First-principles data

With r2SCAN with HSE06 band edges, we obtain for a copper vacancy (V_Cu) in La2Cu2O2TeS in P4mm a transition level above valence band (0/-1) of 0.03 eV and a transition level below conduction band (0/-1) of 2.27 eV.
With r2SCAN+rVV10 with HSE06 band edges, we obtain for a zinc vacancy (V_Zn) in La3ZnGaSe7 in P6_3 a transition level above valence band (+2/+1) of 0.09 eV, a transition level below conduction band (+2/+1) of 2.37 eV, a transition level above valence band (+1/0) of 0.22 eV, a transition level below conduction band (+1/0) of 2.24 eV, a transition level above valence band (-1/-2) of 0.54 eV and a transition level below conduction band (-1/-2) of 1.91 eV.
Calculations on a fluorine-on-oxygen substitution (F_O) in Hg(NO3)(OH) in P2_1/c (reduced coordinates (0.11, 0.63, 0.9), position 4e) with HSE06 yield a transition level above valence band (+1/-1) of 2.51 eV and a transition level below conduction band (+1/-1) of 1.28 eV.
With r2SCAN, we obtain for C on O's site next to Ge on In's site in bixbyite In2O3 in Ia-3 (remark: the host may rearrange around C_O–Ge_In(+5); C_O–Ge_In(+5) may not be converged) a transition level above valence band (+5/+3) of 0.66 eV.
Calculations on a sulfur-on-fluorine substitution (S_F) in BiB2O4F in P3_2 with HSE06 yield a transition level above valence band (+3/+2) of 0.73 eV, a transition level below conduction band (+3/+2) of 5.22 eV, a transition level above valence band (+2/+1) of 1.31 eV, a transition level below conduction band (+2/+1) of 4.64 eV, a transition level above valence band (+1/0) of 1.94 eV and a transition level below conduction band (+1/0) of 4.01 eV.
Calculations on interstitial H in RuGa3 in P42/mnm with r2SCAN with HSE06 band edges yield a transition level above valence band (+1/-1) of 0.64 eV and a transition level below conduction band (+1/-1) of 0.16 eV.
With DD-RSH-CAM, we obtain for La on Ba's site in BaAu2SnS4 in C2221 a transition level above valence band (+1/-1) of 1.54 eV and a transition level below conduction band (+1/-1) of 0.28 eV.
With r2SCAN with HSE06 band edges, we obtain for the hydrogen interstitial (H_i) in Zr3GeO8 in I-42m a transition level above valence band (+1/-1) of 4.19 eV and a transition level below conduction band (+1/-1) of 1.53 eV.
Calculations on antisite copper on the magnesium sublattice (Cu_Mg) in Cu2MgSnSe4 in I-4 with DD-RSH-CAM yield a transition level above valence band (0/-1) of 0.83 eV and a transition level below conduction band (0/-1) of 0.52 eV.
Calculations on a hydrogen vacancy (V_H) in C2H9BKN in P2_1/c (reduced coordinates (0.1, 0.54, 0.23), position 4e) with HSE06 (remark: further charges may be stable) yield a transition level above valence band (+1/0) of 2.61 eV, a transition level below conduction band (+1/0) of 2.41 eV, a transition level above valence band (0/-1) of 4.52 eV and a transition level below conduction band (0/-1) of 0.50 eV.
Calculations on antisite niobium on the lithium sublattice (Nb_Li) in ilmenite-type LiNbO3 in R-3 with DD-RSH-CAM (remark: further charges may be stable) yield a transition level above valence band (-2/-3) of 5.57 eV, a transition level below conduction band (-2/-3) of 1.27 eV, a transition level above valence band (-3/-4) of 6.01 eV and a transition level below conduction band (-3/-4) of 0.84 eV.
With HSE06, we obtain for Sn on In's site in CdInPSe in R3m a transition level above valence band (+1/0) of 1.35 eV and a transition level below conduction band (+1/0) of 0.01 eV.
Calculations on an oxygen vacancy (V_O) in X1-La2SiO5 (reduced coordinates (0.11, 0.13, 0.95), position 4e) with DD-RSH-CAM yield a transition level above valence band (+2/+1) of 4.63 eV, a transition level below conduction band (+2/+1) of 3.08 eV, a transition level above valence band (+1/0) of 5.82 eV, a transition level below conduction band (+1/0) of 1.88 eV, a transition level above valence band (0/-1) of 6.75 eV and a transition level below conduction band (0/-1) of 0.96 eV.
Calculations on a lithium-on-strontium substitution (Li_Sr) in SrTiO3 in Imma with r2SCAN with HSE06 band edges (remark: By its imaginary polar vibration the perfect crystal would distort at 0 K, and these numbers are for the undistorted form) yield a transition level above valence band (+1/-1) of 0.50 eV and a transition level below conduction band (+1/-1) of 2.88 eV.
With DD-RSH-CAM, we obtain for a carbon vacancy (V_C) in C10H10Na2O8S2 in P2_1/c (reduced coordinates (0.49, 0.13, 0.85), position 4e) a transition level above valence band (0/-2) of 5.14 eV and a transition level below conduction band (0/-2) of 0.30 eV.
With r2SCAN with HSE06 band edges, we obtain for a lithium-on-magnesium substitution (Li_Mg) in MgAl2O4 spinel in Fd-3m (remark: further charges may be stable) a transition level above valence band (0/-1) of 1.87 eV and a transition level below conduction band (0/-1) of 5.30 eV.